ordered AcOBr0.5Cl0.5 (P4mm, #99)
functional: PBE0
remark: doubtful: it includes the strain energy of another functional's geometry
mixing enthalpy with respect to P4/nmm AcOCl and P4/nmm AcOBr: 4.904 meV atom⁻¹